* CdSiPBi (I212121), uniaxially strained by +2.4% along [010]: r²SCAN+D4 mean atomic volume 26.5 Å3/atom
* BaCuGe (P63/mmc): DFT (PBEsol) density of states N(E) averaged over approximately EF ± 0.2 eV 0.735 states/eV per atom, GH 20.45 GPa, Young's modulus (Voigt–Reuss–Hill average) 54.28 GPa, elastic stiffness constant C11 84.66 GPa, elastic stiffness constant C12 52.10 GPa, elastic stiffness constant C13 31.00 GPa
* ordered PtIn0.5Ga0.5 (P4/mmm): DFT (PBEsol) ΔHf -0.46 eV per atom
* Ir5Cu (P4/mmm): SevenNet-l3i5 (machine-learned potential) (remark: without LO-TO splitting) highest optical phonon frequency at Γ 231 1/cm
* wurtz-stannite Cu2CdSiSe4, uniaxially strained by +3% along [010]: DFT (PBEsol) (remark: without LO-TO splitting) highest optical phonon frequency at Γ 400 1/cm
* In4LaY (F-43m): DFT (PBEsol) (remark: without LO-TO splitting) highest optical phonon frequency at Γ 207 1/cm
* Ra4Sr2Se5S (C2/m): DFT (r2SCAN) (remark: doubtful) me* 0.42 m0
* Rb2CuAgZn2Se4 (C2/m): hybrid DFT (HSE06) computed energy gap 2.65 eV
* GeGaAsTe (P3m1): r²SCANh (remark: doubtful: the step to a band edge, which was taken from another method's bands, may not hold here) computed energy gap 0.38 eV
* MgZrZn (P4/nmm): DFT (PBEsol) mean atomic volume 19.1 Å3/atom
* divanadium pentoxide (V2O5) (P-1), uniaxially strained by -1% along [100]: PBEsol+DMFT highest long-lived on-site d-electron moment in the paramagnetic (PM) phase 0.013 μB, maximum equal-time d-shell moment 1.471 μB
* ordered Sc0.5In0.5N (P4/nmm), under biaxial strain of -0.75% in the (001) plane: SevenNet-0 (machine-learned potential) E(ε) − E(0) 1.289 meV/atom, average in-plane stress (tensile positive) -2.294 GPa